r²SCAN+rVV10 run on TaB₂(101̄1) on top of cubic CdSe(110) (remark: this method failed a lab check: work of separation) finished: work of separation (WoS) = 0.890 J/m^2
r²SCAN+rVV10 run on monolayer PtS2 on Re(10-10) (remark: the sheet didn't stay whole) finished: unrelaxed W_sep = 4.28 J/m^2, interface distance d = 1.70 Å, contact work function = 4.82 eV, ΔE_vac on adding the sheet = 0.690 eV
r²SCAN+rVV10 run on Mo(100) on top of LiH(100) finished: shortest film–substrate distance = 1.94 Å, interfacial dipole shift = 2.36 eV
r²SCAN+rVV10 run on I4/mmm In(101) on R-3m CuAlO2(01-12) finished: shortest film–substrate distance = 2.57 Å, interfacial dipole shift = 0.366 eV
r²SCAN+rVV10 with HSE06 band edges run on Pa-3 PtP2(100) on Fd-3m Si(110), fit 2 finished: VBM of PtP₂ relative to Si = -0.308 eV, CBM of PtP₂ relative to Si = 0.333 eV
r²SCAN+rVV10 run on Fm-3m MnSe(100) on F-43m GaAs(110), fit 2 finished: work of separation (WoS) = 0.682 J/m^2, shortest film–substrate distance = 2.60 Å, interfacial dipole shift = -0.700 eV
r²SCAN+rVV10 run on B₄C(010) on top of YTaO₄(010) finished: work of separation (WoS) = 1.69 J/m^2, shortest film–substrate distance = 1.42 Å, interfacial dipole shift = -0.0513 eV
r²SCAN+rVV10 run on CuZn₂AlSe₄ [I4̄2m] finished: total magnetic moment per atom = 0.00 Bohr magnetons per atom
r²SCAN+rVV10 with HSE06 band edges run on MgTe(101̄0)/AgYTe₂(100) junction finished: VBM of MgTe relative to AgYTe₂ = -0.609 eV, CBM of MgTe relative to AgYTe₂ = 1.07 eV
r²SCAN+rVV10 run on HoHg(111) on top of BeO(101̄0) finished: shortest film–substrate distance = 2.32 Å, interfacial dipole shift = -0.241 eV
r²SCAN+rVV10 run on hexagonal NbN(101̄0) on top of InPS₄(100) (remark: this method failed a lab check: work of separation) finished: work of separation (WoS) = 0.229 J/m^2
DFT (r2SCAN) run on Ti₃Al₂O [P4₁32] finished: incompressibility = 158 GPa